First-principles data

Formula & Case & Method & Remark & Harmonic wavenumber of the band's lowest mode [cm-1] & Harmonic wavenumber of the band's highest mode [cm-1] \\
\hline
a-SiO$_2$ terminated by OH at an areal density of 4.1 nm⁻² & band of the scissor of CH2 bonded to C and N (2 modes per cell) at the reacting site after the step O-H* + SiMe3(NC4H8) → O-SiMe2(NC4H8)* + CH4, 1.5 nm² per periodic cell & r2SCAN+rVV10 & such values missed their lab check in r2SCAN+rVV10; one small patch, and a learned potential made the glass; the product may have lower forms & 1498 & 1510 \\